Simulation summary

r2SCAN predicts that rhombohedral In$_{3}$Bi$_{3}$Se$_{7}$S (R3m, no. 160) has a density of states within about 0.4 eV of the Fermi energy of 0.240 states/eV per atom and an energy relative to the composition-weighted average of In$_{3}$Bi$_{3}$Se$_{8}$ and In$_{3}$Bi$_{3}$S$_{8}$ in their R$\bar{3}$m forms of 2.103 meV/atom.
r2SCAN+D3(BJ) predicts that a Ti substitutional on vanadium in rhombohedral VTe$_{2}$H (R3m, no. 160) (1 out of 13) (remark: doubtful) has a ΔE$_{sub}$ of -0.75 eV.
r2SCAN gives the (110) surface of AuAlS2 (P2/c) (12.6 Å film) a surface energy σ of 0.65 J/m^2.
PBEsol gives a (010) slab of orthorhombic ytterbium dibromide (Pnnm, no. 58) (16.9-Å-thick slab) a surface energy σ of 0.28 J/m^2.
WC predicts that a neutral missing F atom (2-fold site) in tetragonal Rb$_{2}$NaNbOF$_{5}$ (I4mm, no. 107) (30-atom supercell) (remark: doubtful: the average over energy may be far from the value at the Fermi level itself, and can even change the other way) has a density of states within about 0.4 eV of the Fermi energy of 0.328 states/eV per atom.
HSE06 predicts that a Pb substitutional on In (site 1 of 3) in triclinic In$_{5}$Al$_{2}$Sb$_{7}$ (P1, no. 1) (1 out of 10) has a calculated largest eigenvalue gap in the neighborhood of the Fermi level of 0.237 eV and a calculated energy gap between occupied and unoccupied states of 0.000 eV.
BLYP gives a (101) slab of tetragonal CsCo$_{2}$S$_{2}$ (I4/mmm, no. 139) (3.6-Å-thick slab) a WF of 3.55 eV.
When bulk LaIrGe (tI12 (LaPtSi), I41md) is measured, the band gap is 0 eV (a metal, no gap). PBEsol predicts that a (001) slab of cubic LaIrGe (P2$_{1}$3, no. 198) (9.7-Å-thick slab) has a calculated VBM–CBM gap of 0.00 eV.